When yttrium tetraboride in #127 is calculated with HSE06 hybrid DFT (remark: doubtful: it includes the strain energy of another functional's geometry), the E_f is -0.65 eV atom⁻¹. In the lab, it shows a formation enthalpy of -261.7 kJ/mol (UB4 type, 298 K, reaction calorimetry with Pt).